Relaxed structures from a DFT study of the B20 CoSi(001) / 7 atomic planes of N-terminated rock-salt TaN(111) / B20 CoSi(001) junction

They can include metastable forms and reference structures, such as a clean host or a free molecule. Learned potentials proposed many of the starting structures, and made any amorphous part.

The stack (Co100N48Si100Ta36), relaxed in r2SCAN under constraints:
284
Lattice="6.2043 0 0 -3.1022 15.7141 0 0 0 44" pbc="T T F"
Si 2.129 0.249 6.549
Co -0.003 1.165 6.5
Si 5.231 3.392 6.549
Co 3.099 4.308 6.5
Si 2.129 6.535 6.549
Co -0.003 7.451 6.5
Si -0.973 9.678 6.549
Co 3.099 10.594 6.5
Si 2.129 12.82 6.549
Co -0.003 13.736 6.5
Co 3.752 1.821 7.411
Si 1.55 2.808 7.367
Co 0.65 4.964 7.411
Si 4.653 5.95 7.367
Co 3.752 8.106 7.411
Si 1.55 9.093 7.367
Co 0.65 11.249 7.411
Si -1.552 12.236 7.367
Co -2.452 14.392 7.411
Si 1.55 15.379 7.367
Co 1.554 0.91 8.679
Si 5.626 1.826 8.728
Co 4.656 4.053 8.679
Si 2.524 4.969 8.728
Co 1.554 7.196 8.679
Si -0.578 8.112 8.728
Co -1.548 10.338 8.679
Si 2.524 11.254 8.728
Co 1.554 13.481 8.679
Si -0.578 14.397 8.728
Si 3.103 2.41 9.546
Si 0.001 5.553 9.546
Si 3.103 8.696 9.546
Si 0.001 11.839 9.546
Si 3.103 14.982 9.546
Co 4.003 0.254 9.59
Co 0.901 3.397 9.59
Co 4.003 6.54 9.59
Co 0.901 9.683 9.59
Co -2.201 12.826 9.59
Co 0.002 7.458 10.846
Si 2.121 0.229 10.936
Co -0.027 1.147 10.877
Si 5.227 3.366 10.904
Co 3.099 4.3 10.854
Si 2.129 6.53 10.88
Si -0.974 9.697 10.898
Co 3.096 10.619 10.86
Si 2.122 12.856 10.927
Co -0.015 13.752 10.886
Si 1.549 2.794 11.724
Co 0.653 4.953 11.733
Si 4.666 5.945 11.703
Co 3.766 8.108 11.729
Si 1.557 9.111 11.702
Co 3.741 1.798 11.785
Co 0.634 11.285 11.773
Si -1.558 12.279 11.752
Co -2.461 14.394 11.819
Si 1.532 15.381 11.789
Co 1.532 0.923 13.031
Co 4.694 4.056 13.007
Si 2.542 4.965 13.031
Co 1.589 7.188 12.981
Si -0.56 8.112 13.041
Co -1.524 10.384 13.007
Si 5.608 1.823 13.111
Si 2.513 11.299 13.056
Co 1.523 13.497 13.094
Si -0.617 14.413 13.272
Co 0.899 3.416 13.941
Si 0.04 5.556 13.867
Co 4.048 6.537 13.918
Si 3.126 8.656 13.85
Co 0.893 9.674 13.869
Si 3.076 2.327 13.967
Si -0.008 11.898 13.975
Co -2.19 12.825 14.045
Si 3.103 14.984 14.025
Co 3.947 0.23 14.098
Co 3.079 10.515 15.036
Co 3.139 4.289 15.054
Co 0.036 7.455 15.128
Co -0.063 1.224 15.21
Si 2.16 6.523 15.22
Si -0.972 9.637 15.226
Si 1.986 12.74 15.317
Si 5.246 3.424 15.357
Co -0.208 13.762 15.866
Si 4.721 5.788 16.032
Si 1.65 8.932 16.023
Co 0.726 11.031 16.046
Si 1.605 2.879 16.095
Co 0.75 4.999 16.06
Co 3.775 8.067 16.091
Si 1.776 0.278 16.175
Si -1.623 11.822 16.19
Si 1.524 15.391 16.235
Co 3.644 1.871 16.251
Co -2.74 14.089 16.273
N 2.664 8.405 17.645
N 2.658 2.884 17.695
N 4.281 5.728 17.724
N 1.115 5.663 17.823
N -1.932 11.14 17.81
N 1.288 0.429 17.912
N 4.393 0.445 17.866
N -0.437 8.298 17.864
N 1.199 11.012 17.86
N -0.253 13.627 17.891
N -0.475 3.035 18.046
N 2.806 13.627 17.965
Ta 4.152 3.952 18.904
Ta 2.648 6.601 18.879
Ta 1.123 9.183 18.939
Ta 4.263 9.222 18.883
Ta 1.118 3.926 18.965
Ta -0.396 6.579 18.999
Ta -0.32 11.833 19.018
Ta 2.792 1.29 19.096
Ta 5.904 1.318 19.138
Ta 2.716 11.847 19.06
Ta -1.835 14.423 19.09
Ta 1.24 14.409 19.141
N 4.135 5.674 20.154
N 2.685 3.112 20.265
N 2.773 8.335 20.348
N -1.885 10.832 20.293
N 1.19 10.837 20.33
N 1.298 5.69 20.405
N 1.252 0.422 20.48
N -0.262 8.344 20.456
N -0.247 13.586 20.507
N 4.479 0.419 20.558
N -0.064 2.96 20.615
N 2.884 13.623 20.553
Ta -0.388 4.896 21.521
Ta 4.435 7.317 21.501
Ta 4.332 2.356 21.616
Ta 2.772 10.226 21.649
Ta 3.016 4.705 21.671
Ta 1.356 7.409 21.716
Ta -0.355 10.214 21.698
Ta -1.696 12.548 21.672
Ta 1.385 12.546 21.686
Ta 1.485 2.15 21.813
Ta -0.263 15.438 21.784
Ta 2.92 15.281 21.943
N 4.386 9.143 22.802
N 1.323 4.033 22.896
N -0.236 6.578 22.901
N 2.944 6.595 22.93
N 1.301 9.207 22.851
N -0.234 1.427 22.961
N 2.917 11.92 23.036
N -1.632 14.35 23.011
N 3.182 1.349 23.127
N 4.578 3.991 23.072
N -0.127 11.898 23.064
N 1.351 14.406 23.061
Ta 1.452 0.494 24.337
Ta 1.38 5.758 24.29
Ta -0.2 8.339 24.25
Ta 2.943 8.369 24.316
Ta -1.745 10.941 24.299
Ta -0.105 3.136 24.39
Ta 3.039 3.114 24.367
Ta 4.517 5.798 24.378
Ta 1.419 10.934 24.398
Ta 3.026 13.599 24.41
Ta 4.579 0.49 24.493
Ta -0.11 13.539 24.487
N -1.705 9.209 25.4
N -0.087 1.385 25.514
N 1.513 3.984 25.483
N -0.1 6.699 25.489
N 1.316 9.131 25.459
N 2.942 11.787 25.503
N 2.909 1.389 25.599
N 4.58 4.13 25.635
N 2.836 6.637 25.618
N -0.214 11.608 25.599
N -1.53 14.475 25.583
N 1.477 14.395 25.747
Co 0.142 8.33 26.911
Si -0.867 10.841 27.136
Co 3.267 5.454 27.21
Si 2.305 7.507 27.206
Co -0.219 14.622 27.168
Si 2.275 1.23 27.27
Co 0.074 1.971 27.301
Si 1.534 3.816 27.28
Si 5.235 4.099 27.304
Co 3.126 11.634 27.348
Si 2.121 13.795 27.343
Si 1.514 10.095 27.983
Co 0.667 5.875 28.085
Si 4.73 6.996 28.064
Co 3.763 9.119 28.123
Si -1.656 13.224 28.117
Si 4.6 0.672 28.174
Co 3.677 2.766 28.314
Co 0.63 12.241 28.288
Co -2.531 15.363 28.281
Co 1.503 8.167 29.335
Co 4.639 5.028 29.37
Si 2.499 5.906 29.39
Si -0.59 9.084 29.395
Co -1.572 11.285 29.426
Co 1.442 14.486 29.434
Co 1.505 1.877 29.461
Si 5.622 2.793 29.481
Si 2.483 12.203 29.517
Si -0.652 15.373 29.483
Si -0.015 6.52 30.224
Si 3.058 9.662 30.241
Si 6.133 0.248 30.333
Si 2.996 3.404 30.307
Co 3.964 7.506 30.298
Co 0.839 10.622 30.333
Si -0.079 12.812 30.32
Co 3.925 1.221 30.392
Co 0.827 4.377 30.373
Co -2.288 13.776 30.373
Co -0.067 2.151 31.636
Si 5.162 4.377 31.64
Co 3.045 5.304 31.592
Si 2.08 7.511 31.614
Co -0.044 8.415 31.582
Co 3.046 11.547 31.623
Co -0.067 14.711 31.629
Si 2.055 1.228 31.667
Si -1.027 10.63 31.651
Si 2.057 13.791 31.668
Si 4.607 6.928 32.448
Si 4.593 0.649 32.492
Co 3.689 2.813 32.516
Si 1.493 3.799 32.477
Co 0.6 5.96 32.502
Co 3.695 9.071 32.495
Si 1.498 10.055 32.464
Co 0.587 12.214 32.514
Si -1.611 13.207 32.484
Co -2.519 15.365 32.523
Co 1.499 1.883 33.785
Si 5.572 2.799 33.834
Co 4.601 5.026 33.785
Si 2.469 5.942 33.834
Co 1.499 8.168 33.785
Si -0.633 9.084 33.834
Co -1.603 11.311 33.785
Si 2.469 12.227 33.834
Co 1.499 14.454 33.785
Si -0.633 15.37 33.834
Si 6.15 0.24 34.652
Co 3.948 1.227 34.696
Si 3.047 3.383 34.652
Co 0.845 4.37 34.696
Si -0.055 6.526 34.652
Co 3.948 7.513 34.696
Si 3.047 9.669 34.652
Co 0.845 10.656 34.696
Si -0.055 12.812 34.652
Co -2.257 13.798 34.696
Si 2.074 1.222 36.013
Co -0.059 2.138 35.964
Si 5.176 4.365 36.013
Co 3.044 5.281 35.964
Si 2.074 7.508 36.013
Co -0.059 8.424 35.964
Si -1.029 10.65 36.013
Co 3.044 11.566 35.964
Si 2.074 13.793 36.013
Co -0.059 14.709 35.964
Si 4.597 0.638 36.831
Si 1.495 3.78 36.831
Si 4.598 6.923 36.831
Si 1.495 10.066 36.831
Si -1.607 13.209 36.831
Co 3.697 2.794 36.875
Co 0.595 5.936 36.875
Co 3.697 9.079 36.875
Co 0.595 12.222 36.875
Co -2.507 15.365 36.875

The stack (Co100N48Si100Ta36), relaxed in r2SCAN under constraints:
284
Lattice="6.2043 0 0 -3.1022 15.7141 0 0 0 44" pbc="T T F"
Co 0.514 0.257 5.1
Si -0.456 2.484 5.149
Co 3.616 3.4 5.1
Si 2.646 5.627 5.149
Co 0.514 6.543 5.1
Si -0.456 8.77 5.149
Co 3.616 9.686 5.1
Si 2.646 11.913 5.149
Co 0.514 12.829 5.1
Si -0.456 15.055 5.149
Co 4.269 0.913 6.011
Si 2.068 1.9 5.967
Co 1.167 4.056 6.011
Si 5.17 5.043 5.967
Co 4.269 7.199 6.011
Si 2.068 8.185 5.967
Co 1.167 10.341 6.011
Si -1.035 11.328 5.967
Co -1.935 13.484 6.011
Si 2.068 14.471 5.967
Co 2.071 0.002 7.279
Si -0.061 0.918 7.328
Co 5.173 3.145 7.279
Si 3.041 4.061 7.328
Co 2.071 6.288 7.279
Si -0.061 7.204 7.328
Co -1.031 9.431 7.279
Si 3.041 10.347 7.328
Co 2.071 12.573 7.279
Si -0.061 13.489 7.328
Si 3.62 1.503 8.146
Si 0.518 4.645 8.146
Si 3.62 7.788 8.146
Si 0.518 10.931 8.146
Si -2.585 14.074 8.146
Co 1.418 2.489 8.19
Co 4.52 5.632 8.19
Co 1.418 8.775 8.19
Co -1.684 11.918 8.19
Co 1.418 15.061 8.19
Co 0.509 0.264 9.468
Si -0.46 2.489 9.516
Co 3.612 3.403 9.475
Si 2.646 5.622 9.514
Co 0.516 6.549 9.468
Si -0.456 8.776 9.507
Co 3.616 9.686 9.465
Si 2.643 11.912 9.512
Co 0.512 12.832 9.459
Si -0.46 15.063 9.506
Si 2.065 1.903 10.335
Si 5.172 5.041 10.33
Si 2.073 8.186 10.322
Si -1.029 11.329 10.313
Si 2.063 14.468 10.312
Co 4.265 0.922 10.36
Co 1.165 4.052 10.372
Co 4.273 7.202 10.365
Co 1.169 10.342 10.364
Co -1.94 13.489 10.35
Co 2.069 0.01 11.633
Co 5.171 3.155 11.649
Co 2.1 6.298 11.641
Co -1.027 9.45 11.641
Co 2.053 12.567 11.641
Si -0.076 0.937 11.713
Si 3.03 4.055 11.725
Si -0.051 7.216 11.675
Si 3.029 10.344 11.707
Si -0.076 13.483 11.687
Si 3.622 1.504 12.513
Si 0.525 4.616 12.526
Si 3.635 7.803 12.499
Si 0.526 10.937 12.515
Co -1.709 11.92 12.5
Si -2.612 14.099 12.457
Co 1.417 15.054 12.499
Co 1.394 2.484 12.569
Co 4.516 5.646 12.553
Co 1.457 8.784 12.557
Co 0.55 6.516 13.738
Co 0.499 0.247 13.843
Co 3.593 3.359 13.849
Si -0.4 8.796 13.832
Co 3.582 9.644 13.881
Co 0.507 12.799 13.877
Si -0.429 15.041 13.877
Si 2.654 5.628 13.97
Si 2.614 11.885 14.009
Si -0.446 2.471 14.072
Si 5.117 4.892 14.641
Co 4.416 7.249 14.614
Si -1.145 11.316 14.564
Co -1.966 13.47 14.555
Si 2.093 14.4 14.645
Co 4.251 0.833 14.665
Si 2.073 1.774 14.675
Co 1.107 4.1 14.747
Si 2.069 8.127 14.799
Co 1.069 10.313 14.795
Ta 0.268 6.265 16.382
Ta -1.151 9.461 16.355
Ta 0.449 12.231 16.487
Ta -1.206 15.002 16.462
Ta 3.331 6.248 16.557
N 1.809 7.54 16.567
Ta 0.377 1.876 16.73
N -1.308 7.473 16.717
Ta 3.58 12.155 16.75
Ta 3.467 1.795 16.928
N 0.616 10.26 16.951
N 0.33 0.022 17.34
N 1.963 13.133 17.281
N 3.566 10.236 17.362
N -1.091 13.168 17.368
N 0.36 15.712 17.54
N 5.049 2.652 17.689
N 1.861 2.581 17.8
N 0.37 5.136 17.919
N 3.497 5.045 17.988
Ta 1.981 9.644 18.55
Ta 1.902 14.904 18.757
Ta 1.885 4.251 18.883
Ta 5.038 4.161 19.043
N 0.461 8.643 19.741
N 3.397 8.597 19.735
N 1.867 11.163 19.743
N 0.487 13.918 19.845
N 3.393 13.899 19.864
N 5.041 0.758 20.039
N -1.234 11.243 19.991
N 2.022 0.802 20.254
N 0.395 3.446 20.271
N 3.523 3.461 20.291
N 1.943 5.798 20.283
N 5.043 5.806 20.288
Ta -1.225 7.761 20.72
Ta 1.913 7.616 20.849
Ta -1.1 13.137 20.886
Ta 0.235 10.442 21.007
Ta 3.475 10.44 21.041
Ta 1.98 12.807 21.036
Ta -2.601 15.63 21.064
Ta 1.988 2.485 21.314
Ta 0.478 15.513 21.296
Ta 5.071 2.253 21.474
Ta 0.377 5.117 21.717
Ta 3.537 5.121 21.769
N 0.387 12.125 21.977
N 0.38 7.071 22.182
N 3.515 7.091 22.162
N -1.14 9.371 22.153
N 1.94 9.439 22.198
N 3.535 12.162 22.277
N 2.028 14.567 22.336
N -1.2 14.608 22.397
N 0.458 1.529 22.523
N 1.944 4.214 22.494
N 3.471 1.531 22.564
N 5.074 4.205 22.562
Ta 0.487 8.669 23.537
Ta 3.492 8.719 23.537
Ta 1.932 0.597 23.628
Ta 3.167 13.623 23.687
N 1.975 7.799 24.613
N -1.133 7.981 24.623
N 0.387 10.367 24.633
N 2.002 2.456 24.829
N 3.45 10.319 24.757
N -2.713 15.371 24.751
N 3.486 5.267 24.897
N 1.8 12.937 24.93
N 0.242 15.339 24.851
N 5.019 2.404 25.201
N 0.568 5.282 25.227
Ta 4.981 0.447 25.45
Ta -1.134 6.262 25.426
N -1.469 12.73 25.462
Ta 0.482 3.34 25.615
Ta 3.424 3.414 25.687
Ta 1.864 11.076 25.653
Ta -1.15 10.788 25.812
Ta 2.139 6.39 25.932
Ta 0.206 13.678 25.93
Co -1.819 12.679 27.546
Co 4.315 6.354 27.685
Si 3.375 8.517 27.681
Co 1.263 9.481 27.707
Si -2.783 14.807 27.732
Co 1.321 15.632 27.747
Si 3.416 2.072 27.84
Co 1.271 3.156 27.773
Si 0.251 5.354 27.822
Si 0.37 11.64 27.804
Si 2.841 11.071 28.347
Si -0.288 1.593 28.399
Si 2.804 4.747 28.403
Si -0.343 7.936 28.382
Co 4.975 3.764 28.536
Co 1.846 6.917 28.513
Co -1.232 10.065 28.463
Si -0.353 14.228 28.51
Co 1.888 13.228 28.558
Co 1.862 0.637 28.671
Co 2.783 9.177 29.833
Co -0.339 12.306 29.849
Si 3.75 0.635 29.942
Co 2.762 2.901 29.884
Si 0.608 3.811 29.929
Co -0.378 6.063 29.862
Si 3.7 6.982 29.903
Si 0.641 10.08 29.866
Si -2.456 13.223 29.851
Co 2.777 15.459 29.895
Si 1.198 1.256 30.737
Si 4.303 4.403 30.692
Co 2.09 5.39 30.748
Si 1.198 7.554 30.687
Co -0.992 8.537 30.743
Si -1.884 10.68 30.667
Co 2.124 11.651 30.719
Si 1.219 13.815 30.69
Co 5.203 2.24 30.767
Co -1.001 14.787 30.77
Co 1.198 3.155 32.046
Co 4.299 6.297 32.026
Co 1.207 9.439 32.021
Co -1.891 12.567 32.017
Si 3.337 2.227 32.085
Si 0.231 5.382 32.076
Si 3.339 8.523 32.066
Si 0.247 11.653 32.061
Si -2.864 14.787 32.085
Co 1.206 15.706 32.053
Co 1.856 0.657 32.937
Si 5.856 1.651 32.896
Co 4.956 3.81 32.929
Si 2.754 4.798 32.884
Co 1.854 6.955 32.924
Si -0.345 7.94 32.881
Co -1.243 10.092 32.922
Si 2.763 11.076 32.872
Co 1.857 13.221 32.925
Si -0.342 14.211 32.893
Co 2.765 2.893 34.203
Co -0.337 6.036 34.203
Co 2.765 9.179 34.203
Co -0.337 12.321 34.203
Co 2.765 15.464 34.203
Si 3.735 0.666 34.252
Si 0.633 3.809 34.252
Si 3.735 6.952 34.252
Si 0.633 10.095 34.252
Si -2.47 13.237 34.252
Si 1.212 1.251 35.07
Co 5.214 2.237 35.114
Si 4.314 4.393 35.07
Co 2.112 5.38 35.114
Si 1.212 7.536 35.07
Co -0.991 8.523 35.114
Si -1.891 10.679 35.07
Co 2.112 11.666 35.114
Si 1.212 13.822 35.07
Co -0.99 14.809 35.114
Co 4.31 0.005 36.382
Si 3.34 2.232 36.431
Co 1.208 3.148 36.382
Si 0.238 5.375 36.431
Co 4.31 6.291 36.382
Si 3.34 8.518 36.431
Co 1.208 9.434 36.382
Si 0.238 11.661 36.431
Co -1.895 12.577 36.382
Si -2.865 14.803 36.431
Si 5.864 1.648 37.249
Si 2.761 4.791 37.249
Si -0.341 7.933 37.249
Si 2.761 11.076 37.249
Si -0.341 14.219 37.249
Co 1.861 0.661 37.293
Co 4.963 3.804 37.293
Co 1.861 6.947 37.293
Co -1.242 10.089 37.293
Co 1.861 13.232 37.293

The stack (Co100N48Si100Ta36), relaxed in r2SCAN under constraints:
284
Lattice="6.2043 0 0 -3.1022 15.7141 0 0 0 44" pbc="T T F"
Co 0.514 0.257 5.185
Si -0.456 2.484 5.234
Co 3.616 3.4 5.185
Si 2.646 5.627 5.234
Co 0.514 6.543 5.185
Si -0.456 8.77 5.234
Co 3.616 9.686 5.185
Si 2.646 11.913 5.234
Co 0.514 12.829 5.185
Si -0.456 15.055 5.234
Co 4.269 0.913 6.096
Si 2.068 1.9 6.052
Co 1.167 4.056 6.096
Si 5.17 5.043 6.052
Co 4.269 7.199 6.096
Si 2.068 8.185 6.052
Co 1.167 10.341 6.096
Si -1.035 11.328 6.052
Co -1.935 13.484 6.096
Si 2.068 14.471 6.052
Co 2.071 0.002 7.364
Si -0.061 0.918 7.413
Co 5.173 3.145 7.364
Si 3.041 4.061 7.413
Co 2.071 6.288 7.364
Si -0.061 7.204 7.413
Co -1.031 9.431 7.364
Si 3.041 10.347 7.413
Co 2.071 12.573 7.364
Si -0.061 13.489 7.413
Si 3.62 1.503 8.231
Si 0.518 4.645 8.231
Si 3.62 7.788 8.231
Si 0.518 10.931 8.231
Si -2.585 14.074 8.231
Co 1.418 2.489 8.275
Co 4.52 5.632 8.275
Co 1.418 8.775 8.275
Co -1.684 11.918 8.275
Co 1.418 15.061 8.275
Co 0.518 6.554 9.55
Co 0.508 0.256 9.554
Si -0.458 2.482 9.596
Co 3.615 3.402 9.554
Si 2.646 5.627 9.592
Si -0.457 8.782 9.591
Co 3.614 9.692 9.551
Si 2.64 11.919 9.605
Co 0.51 12.832 9.555
Si -0.461 15.053 9.596
Co 4.268 0.91 10.442
Si 2.069 1.894 10.409
Co 1.168 4.056 10.444
Si 5.175 5.045 10.405
Co 4.272 7.208 10.444
Si 2.071 8.195 10.408
Si -1.034 11.333 10.405
Co -1.947 13.486 10.448
Si 2.062 14.465 10.414
Co 1.163 10.352 10.455
Co 2.074 0.002 11.717
Co 5.182 3.156 11.717
Co 2.101 6.302 11.717
Co -1.033 9.448 11.722
Si -0.075 0.921 11.796
Si 3.038 4.06 11.782
Si -0.049 7.221 11.752
Si 3.022 10.351 11.799
Co 2.044 12.572 11.753
Si -0.084 13.497 11.804
Si 3.631 1.486 12.583
Co 1.406 2.484 12.61
Si 0.533 4.634 12.586
Co 4.522 5.658 12.614
Si 3.629 7.81 12.579
Co 1.451 8.795 12.638
Si 0.514 10.951 12.614
Co -1.709 11.914 12.585
Si -2.608 14.069 12.587
Co 1.411 15.047 12.618
Co 0.551 6.533 13.827
Co 0.555 0.223 13.894
Co 3.595 3.36 13.878
Si -0.412 8.78 13.893
Si 2.667 5.641 14.033
Co 3.568 9.636 13.971
Co 0.493 12.829 14.013
Si -0.425 2.497 14.079
Si 2.595 11.904 14.094
Si -0.407 15.047 14.124
Si -1.153 11.307 14.642
Co 4.347 0.841 14.749
Si 2.088 1.808 14.709
Si 5.112 4.876 14.678
Co 4.403 7.233 14.697
Co -2.009 13.46 14.735
Co 1.119 4.139 14.775
Si 2.107 14.444 14.789
Si 2.056 8.094 14.915
Co 1.058 10.286 14.889
Ta 0.265 6.159 16.45
Ta -1.158 9.358 16.389
Ta 3.337 6.111 16.63
Ta 0.326 12.161 16.61
Ta 0.272 1.21 16.658
N 1.818 7.454 16.701
N -1.321 7.362 16.757
Ta 3.488 11.933 16.785
Ta 3.42 1.336 16.98
N 0.6 10.179 16.971
N 3.523 10.053 17.373
N 1.892 12.863 17.538
N 5.04 2.252 17.568
N -1.218 12.822 17.64
N 1.726 2.144 17.707
N 3.373 4.652 17.825
N 0.366 4.787 17.794
N -2.789 15.368 17.809
N 0.299 15.356 17.852
Ta 1.911 9.282 18.518
Ta 1.835 3.749 18.808
Ta 4.993 3.908 18.771
Ta 1.871 14.482 18.818
Ta -1.271 14.518 18.868
N 0.391 8.193 19.591
N 3.349 8.205 19.629
N 1.867 10.869 19.721
N -1.264 10.868 19.993
N 0.288 3.032 20.133
N 3.418 3.002 20.117
N 3.416 13.584 20.053
N 1.867 5.384 20.182
N 4.962 5.413 20.171
N 0.315 13.629 20.161
N 1.896 0.202 20.383
N 4.927 0.173 20.384
Ta -1.245 7.418 20.632
Ta 1.853 7.218 20.752
Ta 0.297 9.959 20.892
Ta 3.412 9.987 20.986
Ta 1.881 12.378 21.07
Ta -1.149 12.466 21.153
Ta 4.957 2.038 21.257
Ta 1.897 2.025 21.379
Ta -2.775 15.207 21.542
Ta 0.298 4.739 21.594
Ta 3.44 4.756 21.589
Ta 0.339 15.066 21.858
N 0.295 6.658 22.069
N 3.417 6.67 22.072
N -1.238 8.95 22.104
N 1.867 8.996 22.111
N 0.331 11.612 22.106
N 3.453 11.648 22.338
N 3.435 1.233 22.385
N 0.299 1.259 22.356
N 1.871 3.806 22.357
N 4.963 3.789 22.386
N -1.365 14.085 22.548
N 1.978 14.113 22.573
Ta 0.349 8.27 23.41
Ta 3.387 8.252 23.5
Ta 3.336 13.037 23.785
N 1.85 7.376 24.514
N -1.227 7.544 24.54
N 0.308 9.915 24.573
N 0.423 4.865 24.736
N 3.348 9.873 24.697
N 1.964 1.986 24.76
N 3.343 4.856 24.822
N 0.142 14.934 24.778
N 4.875 2.024 24.94
N 1.776 12.491 24.936
N -2.711 14.921 25.054
Ta 0.353 2.982 25.256
Ta 4.977 5.812 25.35
N -1.561 12.293 25.349
Ta 4.892 0.104 25.356
Ta 1.774 10.619 25.625
Ta 3.376 3.064 25.654
Ta -1.232 10.315 25.727
Ta 1.855 0.284 25.843
Ta 1.882 5.925 25.799
Ta 0.183 13.18 25.885
Co -1.984 12.223 27.43
Co 1.067 2.798 27.535
Si 0.029 5.008 27.614
Co 4.051 5.936 27.612
Si 3.155 8.074 27.582
Co 1.058 9.049 27.622
Si 3.169 14.36 27.588
Co 1.026 15.23 27.62
Si 0.192 11.196 27.727
Si 3.236 1.676 27.755
Si 5.728 1.189 28.173
Si 2.548 4.354 28.305
Si -0.563 7.51 28.277
Si 2.655 10.642 28.285
Co 4.752 3.362 28.354
Co -1.431 9.637 28.366
Co 1.683 12.806 28.428
Si -0.567 13.776 28.392
Co 1.647 0.185 28.468
Co 1.646 6.529 28.462
Co 2.53 2.47 29.74
Si 0.394 3.388 29.744
Co -0.591 5.619 29.72
Co 2.579 8.768 29.741
Co -0.548 11.877 29.748
Si 3.538 12.804 29.737
Co 2.55 15.061 29.73
Si 3.52 0.218 29.82
Si 3.489 6.566 29.801
Si 0.432 9.648 29.773
Si 4.087 3.977 30.546
Si 0.97 0.837 30.59
Co 4.986 1.824 30.626
Co 1.863 4.963 30.622
Si 0.973 7.128 30.578
Co -1.204 8.111 30.635
Si 4.115 10.258 30.566
Co 1.918 11.24 30.604
Si 1.008 13.401 30.566
Co -1.215 14.374 30.631
Co 0.979 2.734 31.901
Si 0.011 4.951 31.945
Co 4.085 5.865 31.9
Co 0.992 9.019 31.912
Si 0.037 11.235 31.946
Co -2.106 12.157 31.898
Si 3.125 14.378 31.948
Co 0.993 15.29 31.919
Si 3.12 1.815 31.95
Si 3.124 8.098 31.954
Co 1.639 0.241 32.803
Si 5.639 1.235 32.761
Co 4.738 3.387 32.801
Si 2.536 4.373 32.755
Co 1.637 6.53 32.802
Si -0.561 7.516 32.765
Co -1.458 9.674 32.803
Si 2.549 10.659 32.754
Co 1.643 12.808 32.796
Si -0.56 13.797 32.765
Si 3.519 0.247 34.126
Co 2.549 2.474 34.077
Si 0.417 3.39 34.126
Co -0.553 5.617 34.077
Si 3.519 6.533 34.126
Co 2.549 8.76 34.077
Si 0.417 9.676 34.126
Co -0.553 11.902 34.077
Si 3.519 12.818 34.126
Co 2.549 15.045 34.077
Si 0.996 0.832 34.944
Si 4.098 3.974 34.944
Si 0.996 7.117 34.944
Si 4.098 10.26 34.944
Si 0.996 13.403 34.944
Co 4.998 1.818 34.988
Co 1.896 4.961 34.988
Co -1.207 8.104 34.988
Co 1.896 11.247 34.988
Co -1.206 14.39 34.988
Si 3.124 1.813 36.305
Co 0.992 2.729 36.256
Si 0.022 4.956 36.305
Co 4.094 5.872 36.256
Si 3.124 8.099 36.305
Co 0.992 9.015 36.256
Si 0.022 11.242 36.305
Co -2.111 12.158 36.256
Si 3.124 14.384 36.305
Co 0.992 15.3 36.256
Si 5.648 1.229 37.123
Si 2.545 4.372 37.123
Si -0.557 7.514 37.123
Si 2.545 10.657 37.123
Si -0.557 13.8 37.123
Co 1.645 0.242 37.167
Co 4.747 3.385 37.167
Co 1.645 6.528 37.167
Co -1.458 9.67 37.167
Co 1.645 12.813 37.167
